Calculated properties

Calculations on an unsupported 8-cation-layer (011) slab cleaved from ferroelectric o-ZrO$_2$ (Pca21) (polar axis [001], NH occupying surface O sites at a coverage of 3 per 38 Å² on each face) with r2SCAN+rVV10 (remark: the same calculation in HSE06 missed its lab check; it may have no barrier to the lower form; sensitive to the arrangement of H; only metastable; the k-mesh can miss a band edge) yield an ionisation energy from the bulk band edge (polarisation's positive face) of 5.04 eV and an ionisation energy I from bulk E$_v$ at the surface with negative bound charge of 6.06 eV.